Computed values

a-InZnO (In:Zn = 2:1), In atom (bonded to 5 O at 2.08 to 2.24 Å), defect-free, quenched sample 4
functional: r2SCAN with semicore states
remark: such values missed their lab check, which had only other elements; a learned potential made the glass
¹¹⁵In NQCC (C_Q): 343 MHz

beryllium solute at the Σ5 (310)[001] coincidence-site-lattice symmetric tilt boundary in bcc molybdenum, one solute atom per 0.78 nm²
functional: RPBE
remark: only its sign in r2SCAN was checked against measurements
effect of solute on work of separation, per solute atom, Rice-Wang (positive = cohesion-enhancing, negative = embrittling), without solute rearrangement to other surface sites: 0.10 eV

shorted thin-film capacitor of wurtzite-structured ZnO(0001) with N-terminated HfN(111) as top and bottom electrodes, 8 cation planes thick, rock-salt HfN strained to fit the film, abrupt single-domain model
functional: r2SCAN+rVV10
remark: the same calculation in HSE06 missed its lab check; an electrode reconstructed; sensitive to the k-mesh; carriers spilled into the film in r2SCAN+rVV10, so barriers and fields reflect a pinned band edge, not the interface
electron SBH at the interface on the tail side of the polarization vector: -1.27 eV
n-type SBH (polarization into the interface): -0.34 eV
E_F − E_V at the interface that the polarisation points away from: 2.45 eV
φ_Bp at the interface where P points from the film into the electrode: 1.53 eV

otherwise pristine GaP(001)-2×4 in the mixed-dimer model, reaction Cl* → Cl(g) (desorption of a radical) at a surface Ga atom, a neighbouring P bears nothing, 2.36 nm² cell
functional: r2SCAN+rVV10
length of the Ga-Cl bond before it breaks: 2.19 Å

near-interface N_O in an a-Al2O3/a-InGaZn4O7 stack, 1.0 Å into the amorphous InGaZn4O7 from interface 1, at a site bonded to 1 Al + 2 Ga + 1 Zn
functional: DFT-HSE06
remark: one site in one model
integrated spin density in charge state +1: 0.00 Bohr magnetons
nearest-neighbor distance of the N atom, to O, charge state +1: 1.422 Å
IAO atomic charge of N for the defect in charge state +1: -0.65 e

amorphous SiO2 with 4.1 Si-CH3 per nm², one impact of a neutral 25 eV Xe atom, incident along the normal, aimed at a point 0.1 Å from the highest Si atom, on a line that passes 1.28 Å from H 1.7 Å above the top and 1.40 Å from C 0.8 Å above the top, slab at 0 K
functional: PBEsol on r2SCAN geometries
remark: not checked against measurements; one trajectory, not a mean; a learned potential made the glass; too near zero to tell its sign
net energy change of the relaxed slab plus any departed species at rest, relative to the pristine slab and the free projectile: -0.03 eV

Si(100)-(2×1):H,OH with one of each on every dimer and all OH along the same edge of the row, surface Si atom (bonded to H and 2 Si, and to C of the adsorbate; 1.4 Å below the adsorbate-free surface's top heavy atom) beside reacted HCHO (inserted into a surface Si-Si bond), coverage 0.85 per nm²
functional: PBEsol ΔSCF on r2SCAN+rVV10 geometries
remark: the surface is metastable, as it has a lower form; other products may be lower
Si 2p3/2 core ionization energy (relative to the vacuum level of the surface with no adsorbate, calibrated using one experimental peak): 104.08 eV
Si 2p3/2 binding energy shift relative to the substrate peak: 0.37 eV

carbon in Fd-3m, no. 227, W_C center, net spin 0 μB at charge -2 and 1 μB at charge -3
functional: HISS + one-dimensional multiphonon theory with HSE06 coupling
remark: an unsure charge correction; the repulsion is overstated; depends on where the coupling is taken; such values missed their lab check badly, and real capture can be far faster
direct multiphonon electron capture cross-section at 300 K, charge state -2: 6.1e-22 cm²

ruthenium in P63/mmc, no. 194, freestanding 1.17-nm-thick (10-10)-oriented thin film, 10 atomic layers, both faces Ru-terminated and cut 0.78 Å above the next layer, with 8.7 H atoms/nm² adsorbed in an ordered layer on the top face
functional: RPBE on rescaled r2SCAN geometries
remark: not checked against measurements
E_ads per H atom (vs. ½ H2, negative = exothermic, ZPE excluded): -0.45 eV

reaction Co(iPr-amd)2* → Co(iPr-amd)* + iPr-amd* on Co/Si-terminated CoSi(100) precovered with 1.9 N(CH3)2 per nm², 1.56 nm² cell, iPr-amd: N,N'-diisopropylacetamidinate
functional: harmonic transition-state theory on optB88-vdW//rev-vdW-DF2
remark: the same calculation in rev-vdW-DF2 missed its lab check on clean surfaces' barriers; the barrier may be far too high, as the path may not begin at the reactant's lowest pose; the surface itself rearranges; the layer rearranges into a higher form than its reference, and a lower one may exist; only an estimate, as no saddle converged; may be too fast, as any rise to the separated fragments isn't counted
base-10 logarithm of the reaction probability per incident gas molecule at 300 °C, if not blocked by the layer: -4.3

unmodified RuO2 (110) surface, ordered monolayer of C6H6O (R-OH → RO* + H*, R = phenyl, H* on a surface anion), 3.4 molecules per nm², 2 per cell
functional: rev-vdW-DF2
remark: this kind of calculation missed its lab check; r2SCAN+rVV10's magnetism here may be an artefact; without spin, though the layer may be magnetic
ML thickness (top atom of uncoated substrate to top atom of film, leaving out H): 3.6 Å

a shorted capacitor of polar (Pca21) Hf0.5Zr0.5O2 (001) between HfN(110) electrodes, 8 cation planes thick, ordered alloy, rock-salt HfN strained to fit the film, abrupt single-domain model, polarization counted from cubic fluorite
functional: RPBE on r2SCAN+rVV10 geometries
remark: the same calculation in r2SCAN+rVV10 missed its lab check; the electrode is strained by up to 5.1%; a band edge may be pinned at the Fermi level; electrons in the film probably pin an interface's barrier; includes any change in the interface's bonding
switching-induced shift of the electron injection barrier (P away from minus toward the electrode): 0.51 eV

HfO2 in Pca21, In on Hf's site, charge 0, spin 1/2, about C1 symmetry, nucleus: O with 2 Hf at 2.04 to 2.14 Å, 1 O at 2.32 Å and 1 In at 2.47 Å, with the most spin
functional: DFT-HSE06
remark: a lower, rearranged state exists; the electron may be partly the host's own
oxygen-17 hyperfine interaction tensor eigenvalue closest to zero: 41.3 MHz
principal component of A(¹⁷O) with the second-largest magnitude: 42.8 MHz
principal component of A(¹⁷O) with the largest absolute value: -214 MHz
core-polarisation term of the isotropic ¹⁷O HFCC: 73.4 MHz

wurtzite GaN in P63mc, P on N's site next to P on N's site, charge +1, spin 1/2, about Cs symmetry, nucleus: Ga with 2 N at 1.87 Å and 2 P at 2.23 Å, 2.23 Å from the atom with the most spin
functional: DD-PBE0 on HSE06 geometries
remark: this charge is never the stable one
net spin within the atom's Voronoi cell: 0.051 electrons

Pd_Si in IrSi(011) (Si termination, depth 2.7 Å), axes b < a < c
functional: rev-vdW-DF2
remark: this method missed its lab check on pure metals; reference state: a whole plane shifted sideways, so it may depend on the slab's size
energy of segregation from the corresponding site 4.5 Å deep to this site (negative if favorable): 0.14 eV

the aqueous cleavage of the Ga-N bond of Ga(OH)2(H2O)-NHGa(OH)2(H2O) (a cluster model of GaN) by oxalic acid, 3 further explicit waters, etchant at 1 mol/L, a path on which the metal first binds the new group
functional: ωB97M-V/SMD//B3LYP-D4
remark: this method missed its lab check; includes the metal's uptake of water; the metal may hold too few waters; forms with a further bridge, which can be much lower, were left out
reactant-complex free energy at 25 °C, referenced to the free reactants: -26.6 kJ mol⁻¹
Gibbs free energy of the first transition state (Ga-O bond formation and H transfer) relative to the separated reactants at 25 °C: -18.4 kJ mol⁻¹
ΔG(INT1) at 25 °C relative to separated reactants (scissile bond intact, incoming non-water ligand coordinated to the metal): -37.1 kJ mol⁻¹
Gibbs free energy of TS2 (Ga–O bond formation) relative to the separated reactants at 25 °C: -33.9 kJ mol⁻¹
ΔG(separated reactants → Int2) at 25 °C, with the bond still intact and a new ligand other than water on the metal: -80.4 kJ mol⁻¹
relative free energy of the product complex (PC) at 25 °C, with the sum of the isolated reactants set to zero: -104.4 kJ mol⁻¹

aqueous-phase rupture of the Si–O linkage in Si(OH)F2-OSi(OH)3, a cluster mimicking SiO2, by a pair of HF molecules, 3 further explicit waters, etchant at 1 mol/L, its parts already together, associative path
functional: LC-ωPBE-D3(BJ)/SMD//B3LYP-D4
remark: this method missed its lab check
maximum Gibbs energy rise from the reactants or any minimum to a later transition state at 25 °C: 37.8 kJ mol⁻¹
log10 of the Eyring rate constant per bond (s⁻¹) at 25 °C and 1 M preassociated etchant: 6.2

titanium disilicide in Cmcm, no. 63, Os_Ti center, rich limits set by the pure elements or spontaneous vacancies, ignoring other compounds
functional: RPBE on r2SCAN geometries
remark: not checked against measurements
heat of solution of bulk osmium at the Ti-rich limit: 2.41 eV
heat of solution of bulk osmium at the Si-rich limit: 1.03 eV

reactant-side complex (gas-phase ligand exchange, Si(CH3)(OCH3)3 + Al(CH3)3 → Si(CH3)2(OCH3)2 + Al(CH3O)(CH3)2), singlet
functional: ωB97X-D3(BJ)
separation of the aluminum and oxygen atoms between which the reaction forms a bond: 2.01 Å
Al–O Mayer BO (bond made in the reaction): 0.39

bixbyite indium oxide in Ia-3, no. 206, (N_O–Ga_In) defect complex, charge +3, spin 1, on the In site with 6 O at a mean 2.19 Å, about C1 symmetry, nucleus: O with 1 Ga at 1.97 Å and 3 In at 2.19 to 2.24 Å, 2.99 Å from the atom with the most spin
functional: r2SCAN on HSE06 geometries
remark: the ground state is unsure
e²qQ/h for ¹⁷O: -2.23 MHz
net spin within the atom's Voronoi cell: 0.030 electrons

gaseous ZnEt2(NMe3), name: diethyl(trimethylamine)zinc
functional: binary-encounter-Bethe (BEB) theory on Hartree-Fock orbitals with an ωB97M-V threshold
remark: this method missed its lab check
peak value of the total electron ionisation cross-section Q_ion: 24.8 Å²

aqueous cleavage of the Ge-Ge bond of Ge(OGeH3)3-GeH3 (a cluster model of germanium under its native oxide) by F⁻, 3 further explicit waters, etchant at 1 mol/L, associative path
functional: ωB97M-V/C-PCM//B3LYP-D4
remark: this method missed its lab check; no saddle was found, so a constrained structure stands in for it
relative Gibbs energy of TS2 (Ge-Ge cleavage, 25 °C, separated reactants = 0): 129.6 kJ mol⁻¹

hydroxylated α-Al2O3(0001) slab bearing 15.3 bridging OH per square nanometer of surface, band of the antisymmetric deformation of CH3 bonded to C (2 modes per cell) at the reacting site after the step O-H* + Ru(EtCp)2 → O-Ru(EtCp)* + EtCpH, 1.4 nm² cell
functional: DFT-PBEsol
remark: not checked against measurements; the product may have lower forms; rough, from few k-points
infrared band strength per cell, summed over the two in-plane axes: 4.4 km/mol

zinc-blende gallium phosphide, (Si_Ga–Si_Ga) defect complex, charge +1, spin 1/2, about C2v symmetry, nucleus: P with 1 Si at 2.27 Å and 3 Ga at 2.37 to 2.39 Å, 2.27 Å from the atom with the most spin, mean of 2 alike
functional: DFT-HSE06
remark: the isotropic part lacks core polarization
³¹P Fermi contact hyperfine constant: 255 MHz
³¹P anisotropic hyperfine coupling constant b (A∥ = a + 2b): 14.6 MHz

otherwise clean Ge(001)-2×1, reaction CH2* → CH* + H* (decomposition of an adsorbed fragment; the group's H moves to a surface Ge atom that is two bonds from its site) bridging the two atoms of one dimer (Ge and Ge), 2.56 nm² cell
functional: transition-state theory on r2SCAN+rVV10
remark: this method missed its lab check on barriers; other bonds change too; the surface rearranged as it relaxed
log10(k/s⁻¹) from the start of the reaction path at 300 °C: -7.7
log10(k/s⁻¹) from the start of the reaction path at 400 °C: -4.6
log10(k/s⁻¹) from the start of the reaction path at 500 °C: -2.3

hafnium nitride in Fm-3m, no. 225, one Br atom captured by the N monovacancy, Br next to 6 Hf and 12 N
functional: DFT-r2SCAN
q_Bader(Br): -0.93 e
Br Bader volume: 18.2 Å3

decomposition of chemisorbed or physisorbed AlHCl2 to surface-bound AlHCl and Cl on Al/Ru-terminated RuAl(110)
functional: RPBE//rev-vdW-DF2
remark: this method puts whole depositions too far uphill
reaction energy relative to isolated adsorbed species, without coadsorbate interactions: -0.09 eV

amorphous In-Ga-Zn oxide (In:Ga:Zn = 3:2:1), O atom (bonded to 3 In and 1 Ga; 3.38 Å from the defect) at interstitial H (charge -1; as H on metal; nearest metals Ga at 1.6 Å, Ga at 2.9 Å, In at 3.0 Å, Zn at 3.5 Å and Ga at 3.5 Å)
functional: DFT-r2SCAN
remark: such values missed their lab check; a learned potential made the glass; usually not the lowest form at this charge
C_Q (e²qQ/h) of ¹⁷O: 3.75 MHz
quadrupole asymmetry parameter η: 0.77

a-GaZnO (Ga:Zn = 1:5), Zn atom (bonded to 5 O; to 4 O without the defect; 3.72 Å from the defect) at an O vacancy (charge +2; the missing O was bonded to 4 Zn; nearest metals Zn at 1.6 Å, Zn at 1.9 Å, Zn at 2.2 Å, Zn at 2.5 Å and Zn at 3.1 Å)
functional: DFT-r2SCAN
remark: such values missed their lab check; a learned potential made the glass; includes a lasting rearrangement of the glass
⁶⁷Zn C_Q: -9.5 MHz
quadrupole asymmetry parameter η: 0.50

bare monoclinic WO3(001), reaction InMe3 → InMe2* + Me* (dissociative adsorption), 1.08 nm² cell
functional: r2SCAN+rVV10
bond distance of the new In-O bond in the product state: 2.44 Å
bond distance of the new C-W bond in the product state: 2.21 Å

gas-phase oxidative addition WCp2 + H2S → WHCp2(SH)
functional: r2SCAN-D4//ωB97X-D3(BJ)
remark: the same calculation in ωB97M-V missed its lab check on transition metals' reaction enthalpies; strong spin-orbit coupling is left out
Δ_rH(298 K): -194.0 kJ mol⁻¹

AlOF (amorphous), ligand transfer F* + Zn(C2H5)2 → C2H5* + ZnF(C2H5), which hands C2H5 to a top Al atom (originally bonded to 4 F and 2 O), 1.39 nm² cell
functional: r2SCAN+rVV10
remark: this method missed its lab check on barriers; a more strongly bound state lies off this path; one site of one small amorphous model; the ligand ends on another atom; the starting site has a lower form
largest cumulative energy rise from any state to a later one on the reaction and desorption pathway: 2.00 eV